Calculated properties

Task: estimate the HISS result for the PtNi3Al6 (11-20) surface in P3m1 (6.1 Å thick layer).
Answer: electron work function 4.77 eV

Q: What does HSE06 hybrid DFT give for the Co3PtNi3 (0001) surface in P63/m (10.2 Å thick layer) (remark: doubtful)?
A: The electron work function is 4.40 eV.

Task: estimate the HISS result for a sheet of NbCr2Se6 in C2/m (2 layers) (remark: doubtful: this k-mesh is coarse for a metal).
Answer: electron work function 6.34 eV

Task: estimate the r2SCAN+rVV10 result for the CrP2 (100) surface in C2/m (7.1 Å thick layer).
Answer: electron work function 4.76 eV

Task: estimate the HSE06 hybrid DFT result for a (010) film of MgCoGa2 (about 7 Å thick (on the ordered crystal's own axes), with In for the outermost Ga) (remark: doubtful: this k-mesh is coarse for a metal).
Answer: electron work function 4.22 eV

Task: estimate the DFT-LDA result for the (110) surface of IrNiCu2 in P4mm (5.5 Å film).
Answer: electron work function 4.98 eV

Task: estimate the r2SCAN meta-GGA result for the (110) surface of ZrIrNiAl in F-43m (8.8 Å film).
Answer: electron work function 4.08 eV

Task: estimate the r2SCAN meta-GGA result for the HfCo2Al5 (100) surface in I4/mmm (7.9 Å thick layer).
Answer: electron work function 4.51 eV

Q: What does optPBE-vdW give for the Mn3Ge (311) surface in Pm-3m (5.4 Å thick layer) (remark: doubtful)?
A: The electron work function is 4.37 eV.

Q: What does DFT (PBEsol) give for the (001) surface of Ba3In2Ge4 in C2/m (17.4 Å film)?
A: The electron work function is 3.59 eV.

Q: What does optB88-vdW give for a slab model of the (100) surface of Fe10Si (~10 Å thick, outermost Fe replaced by Co)?
A: The electron work function is 4.09 eV.

Task: estimate the optB86b-vdW result for a (10-10) film of Mg3Ir2PdIn3 (about 13 Å thick (on the ordered crystal's own axes)).
Answer: electron work function 4.27 eV

Task: estimate the HSE06 hybrid DFT result for a slab model of the (100) surface of MnNi4Ge (thickness ≈ 11 Å, indices referred to the ordered cell) (remark: doubtful).
Answer: electron work function 3.97 eV

Q: What does r2SCAN meta-GGA give for the B2 VRu (110) surface (12.6 Å thick layer)?
A: The electron work function is 4.64 eV.

Q: What does BEEF-vdW give for the (101) surface of Zr4AuGa in P4/mcc (8.4 Å film)?
A: The electron work function is 3.81 eV.

Q: What does r2SCAN+D3(BJ) give for the Ti2Mo3Si3 (010) surface in Ibam (9.7 Å thick layer)?
A: The electron work function is 4.58 eV.

Q: What does r2SCAN+D3(BJ)-ATM give for the Sr2YCu3O6 (101) surface in P4/mmm (3.6 Å thick layer)?
A: The electron work function is 4.30 eV.

Task: estimate the optB86b-vdW result for the HfFeGe (001) surface in I4/mmm (13.1 Å thick layer) (remark: doubtful).
Answer: electron work function 3.58 eV

Task: estimate the r2SCAN meta-GGA result for the Hf5Rh4Cu (110) surface in P4/mmm (6.9 Å thick layer).
Answer: electron work function 4.09 eV

Q: What does r2SCAN+D3(BJ) give for the (11-20) surface of V4ZnAlC2 in P-6m2 (7.2 Å film)?
A: The electron work function is 3.72 eV.

Task: estimate the r2SCAN+rVV10 result for the (10-11) surface of SrMg2Cu2Sn2 in R-3m (11.5 Å film).
Answer: electron work function 4.20 eV

Q: What does HSE06 hybrid DFT give for the Ge4C (11-20) surface in R-3m (5.6 Å thick layer)?
A: The electron work function is 4.59 eV.

Q: What does r2SCAN meta-GGA give for the MgNi4As2 (001) surface in P42/mnm (9.1 Å thick layer)?
A: The electron work function is 4.67 eV.

Q: What does BEEF-vdW give for the TaMoSi (010) surface in Ima2 (12.0 Å thick layer)?
A: The electron work function is 4.16 eV.

Task: estimate the DFT (PBEsol) result for the La2IrRhB2N2 (001) surface in P-4m2 (15.0 Å thick layer).
Answer: electron work function 2.10 eV

Q: What does r2SCAN+SOC give for a 2D sheet of TaWS2Se2 in Cm (1L) (remark: doubtful)?
A: The electron work function is 5.84 eV.

Q: What does HISS give for the Fe3CoPt4 (110) surface in P4/mmm (7.6 Å thick layer) (remark: doubtful: the cells may be in different spin or electronic states, so their differences needn't come from the stated change)?
A: The electron work function is 4.71 eV.

Q: What does WC give for the LaRhNiSi2 (100) surface in P4/nmm (8.2 Å thick layer)?
A: The electron work function is 3.72 eV.

Task: estimate the HSE06 hybrid DFT result for Hf substituting for Sb (site 2 of 2) in a sheet of Bi3InSb2Te9 (1 in 4).
Answer: electron work function 4.55 eV

Q: What does r2SCAN+SOC give for the Au4Ag3 (110) surface in Immm (11.7 Å thick layer)?
A: The electron work function is 4.85 eV.

Q: What does DFT (PBEsol) give for the Ta3C2 (11-20) surface in R-3m (10.9 Å thick layer)?
A: The electron work function is 3.77 eV.

Q: What does WC give for the (10-11) surface of WPd4 in R-3m (7.1 Å film)?
A: The electron work function is 4.76 eV.